Within PBE+D3(BJ), orthorhombic AgCuO (space group No. 63) ((100) biaxial strain, ε = -1.5%) is found to have a hole effective mass mh* harmonically averaged over directions of 0.939 mₑ. Within PW91, Mg2GeZn2O5 (space group R3m) is found to have a hole effective mass mh* harmonically averaged over directions of 4.073 mₑ. orthorhombic Si3N2O3 (space group No. 36) was studied in DFT-PBEsol (remark: doubtful), where its hole effective mass mh* harmonically averaged over directions equals 1.543 mₑ. Within LAK, orthorhombic CsBaBr3 (space group No. 62) is found to have a hole effective mass mh* harmonically averaged over directions of 1.842 mₑ. Within optB86b-vdW, hexagonal diamond Si (space group P63/mmc) (+1.5% biaxial strain in the (0001) plane) is found to have a hole effective mass mh* harmonically averaged over directions of 0.260 mₑ, an energy relative to the unstrained structure of 6.175 meV/atom and an average in-plane stress (σxx + σyy)/2 (tensile > 0) of 3.187 GPa. When unstrained Si (Fd-3m) is measured, the hole mass is 0.49 m_e (300 K). Within DFT-PBEsol, monoclinic Mg10SSe8Te (space group No. 8) is found to have a hole effective mass mh* harmonically averaged over directions of 0.778 mₑ. Tl3AsS3 (space group R3m) (-2% biaxial strain in the (11-20) plane) was studied in DFT-PBEsol, where its hole effective mass mh* harmonically averaged over directions equals 0.519 mₑ, its energy relative to the unstrained structure equals 2.092 meV/atom and its average in-plane stress (σxx + σyy)/2 (tensile > 0) equals -0.512 GPa. Within optB88-vdW, Sr2TiSnO6 (space group I4/m) (remark: doubtful) is found to have a hole effective mass mh* harmonically averaged over directions of 1.874 mₑ. ReO3-type WO3 (-3% [110] uniaxial strain) was studied in DFT-PBE (remark: doubtful), where its hole effective mass mh* harmonically averaged over directions equals 1.722 mₑ. Sc3Ga2AlN6 (space group Cm) (at 12 GPa) was studied in DFT-PBE, where its hole effective mass mh* harmonically averaged over directions equals 0.570 mₑ. Within DFT-PBEsol, rhombohedral In6WO12 (space group No. 148) (+4.5% equibiaxial strain in (0001), other strain components zero) is found to have a hole effective mass mh* harmonically averaged over directions of 3.983 mₑ and an average in-plane stress (σxx + σyy)/2 (tensile > 0) of 12.59 GPa. Within DFT-PBE, tetragonal ScTaO4 (space group No. 115) is found to have a hole effective mass mh* harmonically averaged over directions of 1.190 mₑ. trigonal CSiO4 (space group No. 150) was studied in DFT (LDA), where its hole effective mass mh* harmonically averaged over directions equals 1.473 mₑ. monoclinic HfGeSi2O8 (space group No. 10) was studied in WC, where its hole effective mass mh* harmonically averaged over directions equals 1.554 mₑ. Within DFT-r2SCAN, Ga3Al5As8 (space group P3m1) (+1.2% biaxial strain in the (11-20) plane) is found to have a hole effective mass mh* harmonically averaged over directions of 0.231 mₑ, an energy relative to the unstrained structure of 3.212 meV/atom and an average in-plane stress (σxx + σyy)/2 (tensile > 0) of 1.895 GPa. orthorhombic InScAl2Sb4 (space group No. 25) was studied in DFT-r2SCAN, where its hole effective mass mh* harmonically averaged over directions equals 0.316 mₑ.